First-principles data

At the r²SCAN on r²SCAN+rVV10 geometries level, a surface Ta atom (bonded to 5 N, and to C of the adsorbate; 0.6 Å below the adsorbate-free surface's top heavy atom) beside intact adsorbed AlMe2Cl on clean, distorted cubic TaN(100) surface (at a coverage of 0.65/nm²) (remark: the thin slab distorts; the surface is metastable, as it has a lower form) shows a Bader atomic charge q(Ta) in the electronic ground state of 1.71 e and a Bader charge on core-ionised Ta, counting the hole's positive charge of 1.20 e.